First-principles data

We ran r²SCAN+DMFT at 600 K with no U on the anions and a fixed double counting on As1 Ge1 Li1 Mg1 Mn2 in P4/nmm and found that its visible light transmittance of a 10 nm metal film (DMFT) is 37 %, its band gap in the paramagnetic state (DMFT optics) is 0.0 eV, its ∫σ_DMFT(ω)dω/∫σ_band(ω)dω for ħω below 0.5 eV is 63 %, its DMFT absorption coefficient at 5000 nm is 13.3 per μm, its DMFT reflectance at 5000 nm is 68 % and its share of incident solar energy absorbed by a flat surface in DMFT is 56 %.